{"compound": "Mo (molybdenum)", "space_group": "Im-3m", "system": "Ag on Mo's site at the coherent twin boundary on (112)", "method": "r²SCAN", "silver Bader net charge at the nearest site to the fault plane [e]": -0.63, "nearest-neighbour distance of Ag at the site closest to the fault plane [angstrom]": 2.782, "QTAIM charge of Ag at a site remote from the fault [e]": -0.61, "distance between Ag and its closest neighboring atom, far from the fault [angstrom]": 2.792, "ΔV_rel at a site remote from the fault plane [Å3]": 1.3}
{"compound": "a-SiO2 (4.1 OH/nm²)", "system": "O atom (in O2S; bonded to S, and to Si of the surface; accepting an H bond from O) of reacted SO2 (inserted into a surface Si-O bond), coverage 0.69 per nm²", "method": "HSE06 ΔSCF on r2SCAN+rVV10 geometries", "remark": "not checked against measurements; one small patch, and a learned potential made the glass; the surface is metastable, as it has a lower form; other products may be lower", "O 1s core-electron binding energy shift (ΔCEBE) relative to O bound to S in an isolated SO2 molecule [eV]": -0.82}
{"compound": "amorphous indium gallium zinc oxide with an atomic ratio of In:Ga:Zn = 3:1:1", "system": "In atom (bonded to 5 O; 2.80 Å from the defect) at interstitial H (charge -1; as H on metal; nearest metals In at 2.0 Å, In at 2.0 Å, In at 2.8 Å, In at 2.9 Å and In at 3.0 Å)", "method": "r²SCAN", "remark": "not checked against measurements; a learned potential made the glass; usually not the lowest form at this charge; includes a lasting rearrangement of the glass; without the cell's charged background, about 0.2 eV higher per unit of positive charge; with the core hole its sign may differ", "In 1s XPS binding energy shift (initial-state approximation) referenced to the mean of all In sites in the defect-free film [eV]": -0.08, "ΔEB(In 1s, initial state) with respect to the same site in the defect-free cell [eV]": -0.28}
{"compound": "a random fcc Cu0.917Ag0.083 alloy", "method": "r²SCAN", "average Bader charge of Cu [e]": 0.01, "average Bader charge of Ag [e]": -0.16}
{"compound": "the reaction CH3CH2CH3* → CH3CH2CH2* + H* on Si-terminated tetragonal WSi2(112)", "method": "harmonic transition-state theory on rev-vdW-DF2", "remark": "this method missed its lab check on barriers", "log10 kf(200 °C) in s⁻¹": -2.0, "log10 kf(300 °C) in s⁻¹": 0.3, "log10 kf(400 °C) in s⁻¹": 2.0, "common logarithm of the rate constant of the back reaction in s⁻¹ per site, at 300 °C and unit coverages": -6.3, "reactive sticking coefficient at 300 °C (log10)": -12.1}
{"compound": "an O vacancy near the interface of amorphous La2O3 on amorphous SiO2", "system": "1.8 Å into the amorphous La2O3 from interface 1, total charge +1, reaction: H in the O vacancy → the vacancy + H on a nearby anion", "method": "HISS + transition-state theory with a kT/h prefactor", "remark": "one path at one site in one model; not checked against measurements", "log10(kf/s⁻¹) with zero-point energy correction at 125 °C": -20.5, "log10(kf/s⁻¹) with zero-point energy correction at 400 °C": -6.6, "log10 of the reverse-reaction rate per second with zero-point vibrational energy correction, 125 °C": 8.4, "log10 of the reverse-reaction rate per second with zero-point vibrational energy correction, 400 °C": 10.5}
{"compound": "AlMe2(OiPr) adsorbed on bare TiN(100)", "system": "coverage 0.86 per nm², intact", "method": "vdW-DF2", "remark": "the same calculation in r2SCAN+rVV10 missed its lab check; counts from the monomer, though the vapour can be largely dimers", "E_slab+ads − E_slab − E_ads,free [eV]": -2.06}
{"compound": "film of HfO2 on SiO2-covered Si(110)", "system": "O atom (bonded to 2 Si at 1.61 to 1.62 Å with an angle of 120°; 2.4 Å into the amorphous SiO2 from the Si/SiO2 interface at the channel's upper face) in a stack", "method": "HSE06", "remark": "one small model of the interface", "IAO atomic charge of oxygen in the electronic ground state [e]": -0.92}
{"compound": "Cl replacing Ti at the coherent interface between C54-TiSi2(001) and O-terminated α-quartz SiO2(0001)", "system": "substituting on the most compressed Ti site, one solute atom per 0.59 nm², matched at 1:1 surface cells, rotated by 0.1°, SiO2 strained by -2.9% and -3.4%, with a the shortest axis and c the longest", "method": "r²SCAN", "remark": "not checked against measurements; an idealized interface, with no sites tried inside the SiO2; may not be fully relaxed; the solute relaxes over 1 Å off that site", "segregation energy relative to a substitutional site in bulk TiSi2 (negative = favorable segregation) [eV]": -2.33}
{"compound": "SnCl4 adsorbed on bare Ge(100), with buckled dimers (p(2×2))", "system": "coverage 0.78 per nm², intact", "method": "rev-vdW-DF2//r2SCAN+rVV10", "remark": "the same calculation in r2SCAN+rVV10 missed its lab check; partly dissociated, with a bond stretched by over 18%; the gap nearly closes, so it's sensitive to the cell and method; at best metastable, as a reacted form is lower in r2SCAN+rVV10", "E_slab+ads − E_slab − E_ads,free [eV]": -3.17}
{"compound": "4H-silicon carbide", "space_group": "P6_3mc", "system": "Zn dopant on a C site, 4H polytype, hexagonal (h) C site, neutral, 2 unpaired electrons, 1e20 defects/cm³, averaged over directions", "method": "PBEsol (partly with r2SCAN force constants) + T-matrix and Boltzmann transport", "remark": "the same calculation in r2SCAN missed its lab check; leaves out scattering by the defect's spin or reorientation; may not be converged in the phonon mesh; from a small supercell, whose images affect the defect strongly; sensitive to a small gap between the defect's levels", "phonon thermal conductivity at 300 K with the defect's mass mismatch but unchanged force constants [W/(m K)]": 206, "lattice thermal conductivity at 300 K with defect scattering from force-constant changes only [W/(m K)]": 140}
{"compound": "Cu2O(100) with 5.6×10¹⁴ cm⁻² bridging OH (copper native oxide model)", "system": "reaction Ru(tmm)(CO)3 → Ru(tmm)(CO)2* + CO (Ru(tmm)(CO)3 = tricarbonyl(trimethylenemethane)ruthenium) at a full inhibitor layer of bis(dimethylamino)dimethylsilane (bound by SiMe2(NMe2)2 + H* → SiC4H12N* + C2H7N; 1.4 per nm²), 1.43 nm² cell, gas at 10 Pa", "method": "transition-state theory on optB88-vdW//r2SCAN+rVV10", "remark": "not checked against measurements; with estimated vibrations", "Arrhenius Ea of the reaction from the adsorbed state at 250 °C [eV]": 1.79, "log10 of the first-order rate constant for reaction of the adsorbed species, in s⁻¹, at 250 °C": -4.9, "log10 of the rate constant of the reverse reaction in s⁻¹ at 250 °C": 10.7, "log10 of the reactive sticking probability at 250 °C": -16.2}
{"compound": "a-Al2O3/a-InGaZn4O7 interface with a nearby oxygen vacancy", "system": "1.4 Å into the amorphous InGaZn4O7 from interface 2, total charge 0, reaction: the O vacancy + H2 → 2 H on its cations", "method": "RPBE", "remark": "one path at one site in one model; not checked against measurements", "reverse energy barrier [eV]": 1.15}
{"compound": "amorphous InGaZnO4 with a low mass density of 4.75 g cm⁻³", "system": "In atom (bonded to 5 O at 2.05 to 2.20 Å), defect-free, quenched sample 7", "method": "LAK on r2SCAN geometries", "remark": "such values missed their lab check, which had only other elements; a learned potential made the glass", "¹¹⁵In quadrupolar coupling constant C_Q [MHz]": 357}
{"compound": "gas-phase electron-impact dissociative ionization e + TeOCl → TeCl⁺ + O + 2e", "method": "CCSD(T)//ωB97X-D3(BJ)", "remark": "not checked against measurements", "minimum energy thermochemically required for the reaction at 0 K [eV]": 12.48}
{"compound": "Ru (ruthenium)", "space_group": "P6_3/mmc", "system": "Pd on Ru's site at the I1 stacking fault on (0001)", "method": "r²SCAN", "remark": "this method missed its lab check; the reference site may not be converged", "Δγ per 1% of sites (dilute random solution estimate) [mJ/m²]": -11.1}
{"compound": "m-hafnium oxide", "system": "Os dopant on a Hf site, in its lowest form at each charge", "method": "HSE06", "remark": "not checked against measurements", "trap level Et − Ev (+/0) [eV]": 2.66, "pressure coefficient of the (+1/0) transition level relative to the valence band maximum [meV/GPa]": 1, "pressure dependence of the (+1/0) level depth below EC, d(EC − ET)/dP [meV/GPa]": -1}
{"compound": "an isolated pair of neutral Cd and W atoms", "system": "lowest electronic state found, spin-unrestricted", "method": "scalar-relativistic r2SCAN", "⟨S²⟩(R = 0.9 Å)": 2.02, "⟨S²⟩(R = 1 Å)": 2.02, "⟨S²⟩(R = 1.1 Å)": 6.01, "⟨S²⟩(R = 1.2 Å)": 6.01, "⟨S²⟩(R = 1.3 Å)": 6.00, "⟨S²⟩(R = 1.4 Å)": 6.01}
{"compound": "gas-phase dissociative ionization e⁻ + SiH3CH2SiH2Me → SiH3CH2SiHCH3 + H⁺ + 2 e⁻", "system": "parent molecule: 1,3-disilabutane", "method": "PBE0-D3(BJ)//ωB97X-D3(BJ)", "remark": "not checked against measurements", "minimum energy thermochemically required for the reaction at 0 K [eV]": 17.36}
{"compound": "the gas-phase dissociative electron attachment e⁻ + Pt(C2H4)(CO)2 → Pt(C2H4)(CO)⁻ + CO", "method": "ωB97M-V//ωB97X-D3(BJ)", "remark": "not checked against measurements", "minimum energy thermochemically required for the reaction at 0 K [eV]": 0.66}
{"compound": "gas-phase reaction MoF5(NiPr2) → MoF5 + NiPr2", "method": "a collision-limit estimate on ωB97M-V//PBE0-D3(BJ)", "remark": "not checked against measurements; unsure, as CCSD(T) disagrees", "upper limit of log10 k∞ (k∞ in s⁻¹) at 200 °C": 1.7, "upper limit of log10 k∞ (k∞ in s⁻¹) at 300 °C": 5.0, "upper limit of log10 k∞ (k∞ in s⁻¹) at 400 °C": 7.3}
{"compound": "a-Al2O3 (7.2 OH/nm²)", "system": "octylphosphonic acid adsorbed, 2.22 nm² cell, gas at 10 Pa", "method": "transition-state theory on optB88-vdW//r2SCAN+rVV10", "remark": "not checked against measurements; includes a surface proton's move; one patch of a glass that a learned potential made; the slab has a lower form", "log10 θeq of the intact molecule at 250 °C, neglecting reactions": 0.0}
{"compound": "the gas-phase reaction AuMe(PH3) → AuMe + PH3", "method": "a collision-limit estimate on PBE0-D3(BJ)", "remark": "not checked against measurements", "upper limit of log10 k∞ (k∞ in s⁻¹) at 200 °C": 0.7, "upper limit of log10 k∞ (k∞ in s⁻¹) at 300 °C": 3.5, "upper limit of log10 k∞ (k∞ in s⁻¹) at 400 °C": 5.5}
{"compound": "reaction Ni(Me-amd)* → Ni* + Me-amd* on Al/Ni-terminated NiAl(110) precovered with 12.8 Al per nm²", "system": "0.94 nm² cell, Me-amd: N,N'-dimethylacetamidinate", "method": "harmonic transition-state theory on rev-vdW-DF2", "remark": "this method missed its lab check on clean surfaces' barriers; the surface itself rearranges", "log10 kf(200 °C) in s⁻¹": 11.1, "log10 kf(300 °C) in s⁻¹": 11.6, "log10 kf(400 °C) in s⁻¹": 12.0, "common logarithm of the rate constant of the back reaction in s⁻¹ per site, at 300 °C and unit coverages": 9.5}
{"compound": "Mo monomer on Co(0001) with a quarter of the first-layer atoms replaced by Ga", "method": "r2SCAN+rVV10", "remark": "not checked against measurements; the added element's arrangement is assumed", "ΔE_hop, easy direction [eV]": 0.448, "Ea for exchange with a surface atom [eV]": 1.099}
{"compound": "interstitial F in amorphous In-Ga-Zn oxide (In:Ga:Zn = 1:1:2)", "system": "charge -1, as a fluoride ion, with F bonded to Zn at 1.98 Å, Zn at 2.04 Å, In at 2.46 Å", "method": "r²SCAN", "remark": "a learned potential made the glass", "highest harmonic wavenumber of the defect with the host atoms frozen [cm^-1]": 422, "q_Bader of that F [e]": -0.81}
{"compound": "removal of C2H4 from gaseous TaCl5(C2H4) to leave TaCl5", "method": "ωB97M-V//ωB97X-D3(BJ)", "remark": "not checked against measurements", "ΔE_diss(0 K) [eV]": 0.32}
{"compound": "bilayer of a-HfO2 on top of a-SiO2", "system": "Si atom (bonded to 3 O at 1.65 to 1.68 Å; 1.6 Å from the defect's centre; 3.3 Å into the amorphous SiO2 from the interface) at an O vacancy (charge -1; spin moment 1 μB; 3.1 Å into the amorphous SiO2 from the interface) in a stack", "method": "r2SCAN ΔSCF on HSE06 geometries", "remark": "atoms' shifts narrowly missed their lab check; one small model of the interface; the mean of any spin-split line; the frozen core made Si's shifts 12% too large in test molecules", "Si 2p XPS peak shift toward higher binding energy from the average position inside the amorphous SiO2 before the defect is introduced [eV]": -2.35}
{"compound": "amorphous In-Zn oxide (In:Zn = 1:3)", "system": "O atom (bonded to 1 In and 3 Zn at 1.94 to 2.40 Å), defect-free, quenched sample 2", "method": "HSE06 on r2SCAN geometries", "remark": "such values missed their lab check; a learned potential made the glass; the sign means little, as η is near 1", "¹⁷O quadrupole coupling constant (C_Q) [MHz]": 1.31}
{"compound": "formation of cyclo[CCH(O)CHCHCH]* and H* from cyclo[CH(O)CHCHCHCH]* on the Rh(211) facet", "method": "RPBE//rev-vdW-DF2", "remark": "not checked against measurements", "energy of reaction with all species adsorbed separately [eV]": 0.62}
{"compound": "gaseous Me2SO2", "system": "name: dimethyl sulfone", "method": "ωB97M-V//ωB97X-D3(BJ)", "O 2p character of the orbital vacated on vertical ionization [%]": 59, "C 2p character of the orbital vacated on vertical ionization [%]": 30, "proportion of the orbital losing an electron on vertical ionization that is not described by the free atoms' occupied shells [%]": 6, "RMS radius of the vertically ionized orbital [angstrom]": 1.7}
{"compound": "the reaction Ni(CO)4(g) + 4 SiH3Cl(g) → NiSi2(s) + 2 SiCl2(g) + 4 CO(g) + 6 H2(g)", "method": "rev-vdW-DF2", "remark": "this method missed its lab check, putting depositions too far uphill", "electronic contribution to the reaction energy [eV]": 4.04, "Gibbs free energy change at 200 °C for gaseous reactants and products each at 1 bar [eV]": -0.56, "Gibbs free energy change at 300 °C for gaseous reactants and products each at 1 bar [eV]": -1.41, "Gibbs free energy change at 400 °C for gaseous reactants and products each at 1 bar [eV]": -2.27}